Computed values

tetragonal La₂AsO₂ (I4/mmm), with the lattice vectors of Y₂AsO₂ by SCAN+rVV10 → mean density of states in a window of roughly ±0.2 eV centred on EF 0.215 states/eV per atom
hexagonal Sc₃ZnGa₃Ge₂ (P6̄2m) by DFT-PBEsol → mean density of states in a window of roughly ±0.2 eV centred on EF 0.449 states/eV per atom, modulus of rigidity (Hill average) 46.47 GPa, aggregate Young's modulus Y (VRH) 119.2 GPa, elastic stiffness coefficient c11 150.2 GPa, elastic stiffness coefficient c12 66.91 GPa, elastic stiffness coefficient c13 57.54 GPa